amorphous InGaZnO4 with 2 Cl substituted for each O at 0.9 per nm², from the bare surface, recoil ejection of ZnCl from the surface, ZnCl with its bridging ligands kicked collectively along the outward normal, 2 Zn–O + 1 Zn–Cl + 1 Cl–Zn bonds to the surface, Zn depth 1.37 Å below the top atom, cell area 1.16 nm², 0 K
functional: r²SCAN molecular dynamics
remark: not checked against measurements; a learned potential made the glass
estimated asymptotic outward kinetic energy of ZnCl for an initial recoil energy of 12.04 eV: 1.01 eV

Pca2₁ ZrO2 with 3.12% Be on cation sites, compensated by vacancies on 1.56% of O sites, in-plane lattice fixed to the polar phase's (001) plane at 0% biaxial strain, most stable orientation of this phase, one Zr31BeO63 special quasirandom structure
functional: DFT (LDA)
remark: not checked against measurements
minimum pseudocubic lattice parameter: 5.032 Å
middle pseudocubic lattice parameter: 5.034 Å
maximum pseudocubic lattice parameter: 5.208 Å

amorphous indium gallium oxide with an atomic In:Ga ratio of 2:1, H atom (neighbours Ga at 1.53 Å (which has 3 O), In at 2.42 Å (5 O); nearest O at 2.45 and 2.56 Å; H at 2.17 Å) at an O vacancy holding two H (charge 0; as two H on metals; the missing O was bonded to 2 In and 2 Ga; nearest metals In at 1.9 Å, Ga at 2.1 Å, In at 2.1 Å, Ga at 2.9 Å and Ga at 3.4 Å)
functional: LAK on r²SCAN geometries
remark: such values missed their lab check, which had only other elements; a learned potential made the glass; includes a lasting rearrangement of the glass
²H quadrupole coupling constant C_Q: 0.087 MHz
asymmetry parameter η of the electric field gradient tensor: 0.08

Pca2₁ Hf0.25Zr0.75O2 with 6.25% Ca on cation sites, compensated by vacancies on 3.12% of O sites, zero stress, single Zr23Hf7Ca2O62 SQS cell, homogeneous polarization switching with polar and spacer layers interchanged
functional: r²SCAN+rVV10
mean anion shift relative to the cation sublattice: 0.485 Å
path-averaged effective charge of an anion: -1.98 e

zinc-blende SiGe (F-43m), Au on Si's site, an ordered alloy, charge 0, spin 1/2, about Cs symmetry, nucleus: Si with 4 Ge at 2.35 to 2.40 Å, 4.78 Å from the atom with the most spin
functional: DFT-HSE06
remark: not the lowest state that a search found; the ground state is unsure; sensitive to the k-mesh; rough, as it's sensitive to the k-mesh; the isotropic part lacks core polarization
²⁹Si HFC A_xx (principal value of smallest magnitude): 7.09 MHz
²⁹Si hyperfine parameter A_2 (principal values ordered by magnitude): 7.35 MHz
largest-magnitude principal value of the ²⁹Si hyperfine tensor: 12.6 MHz

the reaction SiH3CH2CHCH2* → CH2CHCH2* + SiH3* on Co/Si-terminated CoSi2(110)
functional: r²SCAN+rVV10//rev-vdW-DF2
remark: not checked against measurements
reaction energy at infinite separation of the adsorbed species: -0.84 eV

α-cristobalite SiO2(101) slab bearing 4.9 single silanols (≡Si-OH) per square nanometer of surface, band of the O-H stretch of OH bonded to Si and Zr (one mode per cell) at the reacting site before the step Zr-O-H* + Hf(NMe2)4 → Zr-O-Hf(NMe2)3* + HNMe2 (earlier: ZrCl4 binds at O-H and loses Cl as HCl, then H2O replaces the grafted group's Cl with OH, releasing HCl (three times)), cell covering 1.6 square nanometres
functional: r²SCAN+rVV10
remark: not checked against measurements
integrated IR absorption intensity per cell, polarised along the surface normal: 13 km/mol

rhombohedral LaAlO3 (R-3c), Cr on Al's site, in its lowest form at each charge
functional: DFT-HSE06
remark: rough, as the host's stress is far from linear; the supercell may bias an open shell's anisotropy; not checked against measurements
ΔE_f (q = 0) at a hydrostatic volume change ΔV/V_0 = -1.5%: 84 meV
ΔE_f (q = 0) at a hydrostatic volume change ΔV/V_0 = +1.5%: -80 meV
change in defect formation energy at +2% biaxial strain in the (001) plane for charge state 0: -191 meV
change in defect formation energy at -1% strain under uniaxial stress along [100] for charge state 0, most favorable orientation: 16 meV
change in defect formation energy at +1% strain under uniaxial stress along [100] for charge state 0, most favorable orientation: -24 meV

amine-functionalized monoclinic HfO2(001) bearing 3.8 bridging NH2 and 3.8 bridging OH groups per square nanometer, Cl atom (bonded to Cl, and to N and Hf of the surface) of intact adsorbed Cl2, θ = 0.95 nm⁻²
functional: r²SCAN on r²SCAN+rVV10 geometries
remark: the surface is metastable, as it has a lower form; at best metastable, as a reacted form is lower; a bond of the surface opens; less sure, as electrons probably drifted into a level that the hole pulls down
Q_Bader of Cl (final state, incl. core-hole charge): 0.30 e
screening electrons gained by the adsorbate with the core hole (Bader count, which overstates charge transfer): 0.40

GaEt3 adsorbed on bare rutile TiO2(110), coverage 0.87 per nm², reacted: split into GaC4H10 (on O) and C2H5 (on O), 1 Ga-C bond opened
functional: r²SCAN+rVV10
remark: not checked against measurements; electrons probably enter the slab's conduction band, so it's sensitive to the cell and method; depends on the slab's thickness; other products may be lower
reaction energy for chemisorption from the gas, with reaction at the surface (negative = exothermic): -1.94 eV

reaction Zr(CH2)(CH3)Cp2* → Zr(CH3)Cp2* + CH2* on Si-terminated ZrSi2(021) (axes c < a < b)
functional: harmonic transition-state theory on RPBE//rev-vdW-DF2
log10 k_fwd (s⁻¹) at 200 °C: 3.5
log10 k_fwd (s⁻¹) at 300 °C: 4.9
log10 k_fwd (s⁻¹) at 400 °C: 5.9
common logarithm of the rate constant of the back reaction in s⁻¹ per site, at 300 °C and unit coverages: 9.9

o-Hf0.5Zr0.5O2(100) on a-SiO2, O vacancy with added F (charge +1; 0.4 Å into the orthorhombic Hf0.5Zr0.5O2 from the interface; nearest its centre are F at 0.0 Å, Zr at 2.1 Å and Hf at 2.1 Å) in a stack
functional: PBEsol on HSE06 geometries
remark: atoms' shifts narrowly missed their lab check; one small model of the interface; the alloy is an ordered stand-in
defect-induced initial-state ΔE_B(O 1s) for one atom at a distance of 3.3 Å from the defect center: 0.19 eV
initial-state ΔBE(O 1s) due to the defect (avg. of 2 atoms, 3.6 Å from defect center): 0.15 eV
defect-induced initial-state ΔE_B(Si 2p) for one atom at a distance of 3.7 Å from the defect center: 0.18 eV